Calculated properties

| crystal | case | theory | remark | result |
|---|---|---|---|---|
| hexagonal lanthanum(III) oxide | F dopant on an O site adjacent to an O monovacancy, charge -2, spin 3/2, on the O site with 6 La at a mean 2.73 Å and the O site with 4 La at a mean 2.39 Å, about Cs symmetry, nucleus: La with 6 O at 2.31 to 2.73 Å and 1 F at 2.96 Å, 3.83 Å from the atom with the most spin | DD-PBE0 on HSE06 geometries | hardly checked against measurements for such a metal; the ground state is unsure; the orbital term is left out, and may be large; the isotropic part lacks core polarization | A_iso(¹³⁹La) 79.8 MHz; anisotropic HF constant b of ¹³⁹La (defined by A∥ = a + 2b) 8.73 MHz |
| w-AlN(0001) capacitor (Al(111) electrodes, shorted, V = 0) | 8 cation planes thick, fcc Al strained to fit the film, abrupt single-domain model, polarized from bottom to top, with one N vacancy in the outermost layer at the top interface, one per 58 Å², neutral cell, planes counted from the interface that the polarization points away from | r²SCAN+rVV10 | not checked against measurements; an electrode reconstructed | plane-resolved DOS at E = EF in cation plane no. 1 0.0035 per eV per cation; plane-resolved DOS at E = EF in cation plane no. 2 0.00033 per eV per cation; plane-resolved DOS at E = EF in cation plane no. 3 3.4e-05 per eV per cation; plane-resolved DOS at E = EF in cation plane no. 4 1.5e-05 per eV per cation; plane-resolved DOS at E = EF in cation plane no. 5 7.9e-05 per eV per cation; plane-resolved DOS at E = EF in cation plane no. 6 0.00085 per eV per cation |
| AlN(10-10), with one F on each top Al and one H on each top N | Si atom (in ClH2Si; bonded to 2 H and Cl, and to F of the surface) of reacted SiH2Cl2 (split into ClFH2Si (with F from the slab, with no bond to the surface) and Cl (on Al)), coverage 1.08 per nm² | r²SCAN ΔSCF on r²SCAN+rVV10 geometries | not checked against measurements; other products may be lower | Si 2p3/2 core-electron binding energy shift (ΔCEBE) from Si attached to 2 H and 2 Cl in an isolated SiH2Cl2 molecule 0.18 eV; initial-state Si 2p3/2 binding-energy shift vs. Si bound to 2 H and 2 Cl in SiH2Cl2(g) 0.73 eV; final-state contribution to the Si 2p3/2 core-level shift relative to Si bonded to 2 H and 2 Cl in gas-phase SiH2Cl2 -0.55 eV |
| α-cristobalite SiO2(101) with a single-silanol density of 4.9 nm⁻² | band of the bend of CH bonded to two C and Hf (the 6th highest in wavenumber of 6 such; 6 modes per cell) at the reacting site before the step O-Hf(C5H5)2Cl* + H2O → O-Hf(C5H5)2(OH)* + HCl (earlier: HfCp2Cl2 binds at O-H and loses Cl as HCl), 1.6 nm² cell | r²SCAN+rVV10 | not checked against measurements | per-cell infrared absorption intensity for light polarized normal to the surface 46 km/mol |